Simulation summary

Formula  Space group  Case  Method  Result
hexagonal Ti5Si3 (pentatitanium trisilicide)  No. 193  vacancy-assisted Li migration, occupying the Ti lattice site, associated with a missing Ti atom  r2SCAN  magnetic moment of Li at the transition state 0.02 μB; transition-state relaxation volume 0.3 Å^3; d_min(Li-Ti) at the TS 2.54 angstrom; d_min(Li-Si) at the TS 2.60 angstrom
tetragonal MoSi2 (moly disilicide)  No. 139  migration of the Li interstitial  r2SCAN  magnetic moment of Li at the transition state 0.0 μB; transition-state relaxation volume 14.0 Å^3; d_min(Li-Si) at the TS 1.88 angstrom; d_min(Li-Mo) at the TS 2.13 angstrom